Simulation summary

transition-state theory on ωB97M-V//r2SCAN+rVV10 run on aminated monoclinic HfO₂(001) with 3.8 × 10¹⁴ cm⁻² bridging NH₂ and 3.8 × 10¹⁴ cm⁻² bridging OH, Mo(CO)6 adsorbed, A = 1.06 nm², P = 10 Pa (remark: not checked against measurements; the slab has a lower form) finished: log10 of the equilibrium fractional coverage by the intact molecule, ignoring reactions (250 °C) = -7.1
transition-state theory on HSE06-D3(BJ)//r2SCAN+rVV10 run on a-Si₃N₄ with 4.3 F/nm² and 4.3 NH/nm², reaction Ru(PhEt)(Et-chd) → Ru(PhEt)* + Et-chd (Ru(PhEt)(Et-chd) = (1-ethyl-1,4-cyclohexadiene)(ethylbenzene)ruthenium), A = 1.16 nm², P = 10 Pa (remark: not checked against measurements; its edge-sharing tetrahedra may be unusually reactive; one patch of a glass that a learned potential made; the slab has a lower form) finished: log10 of the rate constant of desorption of the gaseous product in s⁻¹ (250 °C) = 12.7
optB88-vdW//r2SCAN+rVV10 run on Ru(0001), with a quarter layer of O in hcp hollows (2×2), reaction Ru(EtCp)2 → C14H17Ru* + H* (by C-H scission, with the H going to the surface's O; Ru(EtCp)2 = bis(ethylcyclopentadienyl)ruthenium) at a full inhibitor layer of (dimethylamino)trimethylsilane (bound by SiMe3(NMe2) → SiC3H9* + C2H6N*; 1.1 per nm²), 1.76 nm² cell (remark: not checked against measurements; from a constrained structure, not a true saddle; the inhibitors move aside, over an unknown barrier) finished: transition-state energy (relative to the separated reactants) = 1.34 eV, activation barrier (from the adsorbed state) = 2.51 eV, shift of the transition-state energy by the inhibitor (inhibited less uninhibited surface, each at its best site) = 2.05 eV
transition-state theory on rev-vdW-DF2//r2SCAN+rVV10 run on clean W(110), triethylaluminium adsorbed on a full inhibitor layer of butanethiol (bound by BuSH → C4H9S* + ½ H2; 6.1 per nm²), A = 1.48 nm², P = 10 Pa (remark: not checked against measurements; with estimated vibrations) finished: log10 of the equilibrium fractional coverage by the intact molecule, ignoring reactions (250 °C) = -9.8
rev-vdW-DF2//r2SCAN+rVV10 run on bare TiN(100), reaction Mo(CO)6 → Mo(CO)5* + CO* at a full inhibitor layer of benzotriazole (bound by benzotriazole → C6H4N3* + ½ H2; 5.0 per nm²), 1.78 nm² cell (remark: not checked against measurements; from a constrained structure, not a true saddle) finished: transition-state energy (relative to the separated reactants) = 7.55 eV, activation barrier (from the adsorbed state) = 7.86 eV, shift of the transition-state energy by the inhibitor (inhibited less uninhibited surface, each at its best site) = 8.12 eV
transition-state theory on rev-vdW-DF2//r2SCAN+rVV10 run on clean Cu(111), reaction [C4H10O3P]* + Ru(tmm)(CO)3 → [C4H10O3P]Ru(tmm)(CO)2* + CO (Ru(tmm)(CO)3 = tricarbonyl(trimethylenemethane)ruthenium) at a full inhibitor layer of butylphosphonic acid (bound by BuPO3H2 → PC4H10O3* + ½ H2; 5.4 per nm²), A = 1.48 nm², P = 10 Pa (remark: not checked against measurements; from a constrained structure, not a true saddle; with estimated vibrations) finished: log10 of the rate constant of the reaction from the adsorbed state in s⁻¹ (250 °C) = -41.8
transition-state theory on HSE06-D3(BJ)//r2SCAN+rVV10 run on α-cristobalite SiO2(101) with 4.9 single silanols per nm², reaction O-H* + HfCl4 → O-HfCl3* + HCl at a full inhibitor layer of (dimethylamino)trimethylsilane (bound by SiMe3(NMe2) + H* → SiC3H9* + C2H7N; 2.5 per nm²), less one molecule per cell,, 1.63 nm² cell, gas at 10 Pa (remark: not checked against measurements; from a constrained structure, not a true saddle; with estimated vibrations) finished: Arrhenius activation energy of the reaction from the adsorbed state (250 °C) = 0.68 eV, log10 of the rate constant of the reaction from the adsorbed state in s⁻¹ (250 °C) = 6.6, log10 of the reaction probability per collision (250 °C) = -0.2
HSE06-D3(BJ)//r2SCAN+rVV10 run on model native oxide of Mo: a-MoO₃, 4.1 OH nm⁻², reaction O-H* + Hf(NMe2)4 → O-Hf(NMe2)3* + HNMe2 (Hf(NMe2)4 = tetrakis(dimethylamido)hafnium) at a full inhibitor layer of bis(dimethylamino)dimethylsilane (bound by SiMe2(NMe2)2 + H* → SiC4H12N* + C2H7N; 2.0 per nm²), less one molecule per cell,, simulation cell cross-section 1.46 nm² (remark: not checked against measurements; from a constrained structure, not a true saddle; its electronic state is in doubt; one patch of a glass that a learned potential made) finished: transition-state energy (relative to the separated reactants) = -1.53 eV, activation barrier (from the adsorbed state) = 0.43 eV
transition-state theory on HSE06-D3(BJ)//r2SCAN+rVV10 run on OH- and H-passivated Si(100)-(2×1) with one of each on every dimer and the OH groups lined up on a single side of the row, reaction O-H* + MoOCl4 → O-MoOCl3* + HCl, A = 1.18 nm², P = 10 Pa (remark: not checked against measurements; other bonds change too) finished: log10 of the rate constant of desorption of the gaseous product in s⁻¹ (250 °C) = 12.8